formula & symmetry & system & method & result \\
\hline
C$_{15}$H$_{11}$BF$_{2}$N$_{2}$ & C2/c, No. 15 & - & r2SCAN+rVV10 & per-atom electron population of the occupied N(2p) states 3.5; normalized first moment of the occupied N 2p projected density of states about the VBM -5.54 eV; per-atom electron population of the occupied F(2p) states 5.5; normalized first moment of the occupied F 2p projected density of states about the VBM -4.59 eV \\
Sc$_{5}$Hf$_{3}$N$_{8}$ & R$\bar{3}$m, No. 166 & - & DFT (r2SCAN) & mean Bader effective charge Q$_{B}$ of Sc 1.80 e; mean Bader effective charge Q$_{B}$ of Hf 2.20 e; mean Bader effective charge Q$_{B}$ of N -1.95 e \\
Cr$_{2}$(PO$_{4}$)$_{3}$ & R$\bar{3}$c, No. 167 & - & r2SCAN+U & avg. Bader vol. (Cr) 6.5 Å^3; avg. Bader vol. (P) 2.8 Å^3; avg. Bader vol. (O) 15.6 Å^3 \\
CuAgAu2 & P4/mmm & - & DFT (r2SCAN) & elastic constant C$_{11}$ 164 GPa; elastic constant C$_{12}$ 121 GPa; elastic constant C$_{13}$ 133 GPa; elastic constant C$_{33}$ 155 GPa; elastic constant C$_{44}$ 50.2 GPa; elastic constant C$_{66}$ 30.7 GPa \\
YbY$_{2}$RhPd$_{2}$Pb$_{3}$ & Amm2, No. 38 & - & DFT (r2SCAN) & cell volume per atom 22.3 Å3/atom \\
EuF3 & Pnma & 151Eu Mössbauer spectrum & DFT (r2SCAN) & Eu isomer shift relative to EuF$_{3}$ 1.8 mm/s \\
HfZr$_{2}$IrAu$_{2}$In$_{3}$ & Amm2, No. 38 & - & DFT (r2SCAN) & N(E$_{F}$) 0.48 per eV per atom \\
RhPd2AgIn4 & R-3m & - & DFT (r2SCAN) & ε$_{1}$ at 633 nm -4.9; Im(ε) at 633 nm 12 \\
Nb$_{6}$CoGa & Pm$\bar{3}$, No. 200 & - & DFT (r2SCAN) & magnetic moment 0.00 μB per atom \\
K$_{3}$LuB$_{24}$ & Amm2, No. 38 & - & DFT (r2SCAN) & per-atom electron population of the occupied B(2p) states 2.4; DOS-weighted average of E − E$_{F}$ over occupied B 2p states -3.86 eV \\
HZO (HfZrO$_{4}$) & P2$_{1}$, No. 4 & - & DFT (r2SCAN) & elastic constant C$_{46}$ -1.6 GPa \\
La$_{14}$YIn & P4/mmm, No. 123 & - & DFT (r2SCAN) & per-atom electron population of the occupied In(5s) states 1.2; DOS-weighted average of E − E$_{F}$ over occupied In 5s states -5.25 eV; per-atom electron population of the occupied In(5p) states 2.1; DOS-weighted average of E − E$_{F}$ over occupied In 5p states -1.32 eV \\